DFT results

formula, system, theory, remark, C_Q (e²qQ/h) of ¹⁷O [MHz]
amorphous In-Zn-O with In:Zn = 1:3, "O atom (bonded to 3 Zn; 2.72 Å from the defect) at interstitial H (charge +1; as a hydroxyl; nearest metals Zn at 2.3 Å, In at 2.7 Å, Zn at 2.7 Å, Zn at 2.8 Å and In at 2.8 Å)", HSE06 on r²SCAN geometries, such values missed their lab check; a learned potential made the glass, 4.25